Computed values

LAK on r2SCAN geometries gives an In atom (with a share of the trapped electrons; neighbours O at 2.11, 2.15 and 2.18 Å; nearest metal Zn at 2.60 Å; 2.73 Å from the defect) at interstitial H (charge -1; as a hydroxyl; nearest metals Ga at 2.5 Å, Zn at 2.5 Å, In at 2.7 Å, Zn at 3.0 Å and In at 3.1 Å) in reduced-density amorphous InGaZnO4 (ρ = 5.24 g cm⁻³) (remark: such values missed their lab check, which had only other elements; a learned potential made the glass; it may ionize in a larger cell; metals trap two of the electrons, and in HSE06 such forms are almost never as stable as charge +1; includes a lasting rearrangement of the glass; the sign means little, as η is near 1) a ¹¹⁵In NMR quadrupolar coupling parameter C_Q of 299 MHz and an EFG asymmetry parameter η of 0.98.